Task: estimate the HSE06 on r²SCAN geometries result for an O atom (bonded to 2 In and 2 Zn; 3.77 Å from the defect) at an O vacancy holding two H (charge +2; as one H on metal and a hydroxyl; the missing O was bonded to 2 In and 2 Zn; nearest metals Zn at 1.9 Å, Zn at 2.0 Å, In at 2.3 Å, In at 2.7 Å and Ga at 3.5 Å) in amorphous InGaZnO4 of low density (5.24 g/cm³) (remark: such values missed their lab check; a learned potential made the glass).
Answer: quadrupole coupling C_Q of ¹⁷O 4.76 MHz